formula; symmetry; case; functional; remark; result
monoclinic As2Se3; -; Re(As) center, site 4e (3 × Se, mean bond length 2.43 Å); r²SCAN+rVV10; -; "QTAIM charge of the Re atom with the defect in the 0 charge state 0.75 e; QTAIM charge of the Re atom with the defect in the -1 charge state 0.71 e; QTAIM charge of the Re atom with the defect in the -2 charge state 0.65 e"
[Pt(C3H2O4)(OH)(H2O)]⁻ anion in water; -; "square planar, singlet, ligand bound by 2 carboxyl O; ligand, in any protonation state: malonate"; B3LYP-D4/C-PCM with no outer waters; -; "minimum Pt–O_carboxyl bond distance 2.004 Å; longest bond distance between Pt and a carboxyl O of the ligand 2.050 Å; platinum–hydroxide bond length 2.001 Å; Pt–O(water) bond distance 2.082 Å"
yttrium aluminum garnet (Y3Al5O12); -; Au(Y) center, Δμi = 0 for all elements, relative to the elemental phases; rev-vdW-DF2 with HSE06 band edges; not checked against measurements; "defect formation energy at mid-gap 10.92 eV; q minimizing the formation energy E_f(q) at EF = Eg/2 above the VBM -1 e"
(001) facet of SnF4; -; reaction Sn* + 4 F* + 2 THF(g) → Sn vacancy + SnF4(THF)2(g) at a top Sn atom (originally bonded to 6 F), periodic surface cell, 1.65 nm² in area; r²SCAN+rVV10; not checked against measurements; ΔE_rxn per atom removed (overall reaction) 2.30 eV
Au; Fm-3m; Cl migration by the interstitial mechanism, under 1 bar each of HCl and H2, as if the solution stayed dilute and no compound formed; r²SCAN+rVV10 + harmonic transition-state theory on rescaled r²SCAN geometries and vibrations; "not checked against measurements; the small cell strains the interstitial, raising its energy; the small cell strains the saddle, raising its energy; the barrier differs much at the rougher settings that chose the path"; "common logarithm of the permeability coefficient in atoms per metre per second at 100 °C -40.5; common logarithm of the permeability coefficient in atoms per metre per second at 400 °C -14.4; common logarithm of the permeability coefficient in atoms per metre per second at 800 °C -2.2"
amorphous phase of In-Ga-Zn-O with 3:2:1 cation stoichiometry; -; "O atom (bonded to 3 In; 3.84 Å from the defect) at interstitial H (charge -1; as a hydroxyl; nearest metals Ga at 2.3 Å, In at 2.3 Å, In at 2.6 Å, In at 2.9 Å and Ga at 2.9 Å)"; r²SCAN; "not checked against measurements; a learned potential made the glass; it may ionize in a larger cell; metals trap two of the electrons, and in HSE06 such forms are almost never as stable as charge +1; without the cell's charged background, about 0.2 eV higher per unit of positive charge; with the core hole its sign may differ"; "initial-state O 1s binding energy relative to the average for oxygen in the defect-free film -0.48 eV; ΔEB(O 1s, initial state) with respect to the same site in the defect-free cell -0.19 eV"
V at the coincidence interface of Mo(110) with Ti-terminated TiN(111); -; one solute atom per 0.98 nm², matched at 14:13 surface cells, rotated by 0.8°, TiN strained by 0.2% and -2.7%; RPBE; "not checked against measurements; an idealized interface, with no sites tried inside the TiN"; solute segregation energy to the lowest-energy site from a substitutional site in bulk Mo (negative if bound) 0.06 eV
acetic acid adsorbed on bare NiO(100); -; coverage 0.73 per nm², intact; rev-vdW-DF2//r²SCAN+rVV10; "not checked against measurements; no Hubbard U; at best metastable, as a reacted form is lower in r2SCAN+rVV10"; adsorption energy (negative if bound) -1.07 eV
SiH3SiH2(ads) → SiH3(ads) + SiH2(ads) on Mo3Si(110) (Si termination, Cl precoverage 4.4 nm⁻²); -; slab area 1.35 × 10⁻¹⁴ cm² per cell; harmonic transition-state theory on r²SCAN+rVV10//rev-vdW-DF2; the same calculation in rev-vdW-DF2 missed its lab check on clean surfaces' barriers; log10 of the site-normalized backward rate constant in s⁻¹ at unit coverages, 300 °C 4.3
gaseous In(CF3)3; -; name: tris(trifluoromethyl)indium; ωB97M-V//ωB97X-D3(BJ); "not checked against measurements; probably too low, as the hole spreads too widely"; ionization energy without geometry relaxation 11.16 eV
β-Si3N4(0001) with 6.0 × 10¹⁴ NH2/cm² and 6.0 × 10¹⁴ NH/cm²; -; etch step (*N)2(*NH)SiH + HF(g) → (*N)2(*NH)SiF + H2(g) (HF replacing H), simulation box with 1.50 nm² in-plane area; transition-state theory on HSE06-D3(BJ)//r²SCAN+rVV10 with a ωB97M-V cluster correction; r2SCAN+rVV10 missed its lab check on barriers; "common logarithm of the rate coefficient in s⁻¹ for crossing the barrier from the adsorbed state at 25 °C -18.9; common logarithm of the rate coefficient in s⁻¹ for crossing the barrier from the adsorbed state at 250 °C -5.2; common logarithm of the rate coefficient in s⁻¹ for crossing the barrier from the adsorbed state at 600 °C 2.2"
the gas-phase abstraction Cu(acac)2 + NH2 → Cu(CH3C(O)CHC(CH2)O)(acac) + NH3; -; acac: acetylacetonate; transition-state theory with Eckart tunneling on r²SCAN-D4//ωB97X-D3(BJ); not checked against measurements; "log₁₀ of the rate coefficient in cm³ molecule⁻¹ s⁻¹ at 100 °C in the high-pressure limit -13.4; log₁₀ of the rate coefficient in cm³ molecule⁻¹ s⁻¹ at 200 °C in the high-pressure limit -13.3; log₁₀ of the rate coefficient in cm³ molecule⁻¹ s⁻¹ at 300 °C in the high-pressure limit -13.2; log₁₀ of the rate coefficient in cm³ molecule⁻¹ s⁻¹ at 400 °C in the high-pressure limit -13.1"
the gas-phase dissociative ionization e⁻ + HfEt(NMe2)3 → HfEt(NMe2)2 + NMe2⁺ (rearranged) + 2 e⁻; -; -; r²SCAN-D4//ωB97X-D3(BJ); not checked against measurements; thermodynamic threshold (T = 0 K) 9.94 eV
product complex of the gas-phase ligand exchange Pt(CH3)2(cod) + BCl3 → Pt(CH3)(cod)Cl + BCl2CH3; -; "singlet; cod: 1,5-cyclooctadiene"; ωB97X-D3(BJ); -; "B-C bond distance (bond that forms during the reaction) 1.55 Å; Mayer bond order of the new B–C bond made by the reaction 1.27"
solid Pt(cod)(C4F9)2 (C4F9 has SMILES F[C-](F)C(F)(F)C(F)(F)C(F)(F)F); -; 4 formula units per primitive cell of the P-1 molecular crystal; r²SCAN+rVV10//rev-vdW-DF2; the same calculation in rev-vdW-DF2 missed its lab check on differences between like compounds; "sublimation energy at 0 K without ZPE 154.8 kJ/mol; subl. enthalpy (298 K, ΔE_static − 2RT approximation) 149.9 kJ/mol"
SiH2I2 adsorbed on Si-terminated C54-TiSi2(111) precovered with 5.9 I per nm²; -; 1.36 nm² cell; RPBE//rev-vdW-DF2; "the same calculation in rev-vdW-DF2 missed its lab check on clean surfaces; a pose with a barely broken bond is lower; an adsorbed state may be short-lived; it may split as it lands; the layer has a lower arrangement that the search missed; it binds differently on the clean surface"; change in adsorption energy relative to the clean surface (positive = weaker binding) 0.15 eV